First-principles data

ScAl2N3 in P3m1, trigonal, [0001] axis strained uniaxially by +3% | DFT (PBE) | energy relative to the unstrained cell 10.71 meV/atom | uniaxial stress, positive in tension 9.563 GPa
fluorite-type PtGa2 in Fm-3m, cubic, lattice parameters set to AuGa2 values | DFT (PBEsol) (remark: doubtful) | electron-phonon coupling constant λ 0.872
Ti2ZrC3 in P-3m1, trigonal | DFT (r2SCAN) | volume 11 Å³ per atom
TaV in Pm-3m, cubic | MACE-MPA-0 (machine-learned potential) | volume 16 Å³ per atom